Simulation summary

r2SCAN+rVV10 run on CsCuCl3 [P6122] finished: max. atomic moment = 0.58 Bohr magnetons, saturation magnetization = 0.00 T, energy of the lowest non-ferromagnetic order relative to the ferromagnetic state = -2.4 meV per magnetic atom; vs experimental value: ordered moment 0.58 μB (hexagonal, for Cu, 4.2 K)
r2SCAN run on monoclinic Rb2LiFe2S4 [C2/m] finished: cell volume per atom = 23.9 Å3/atom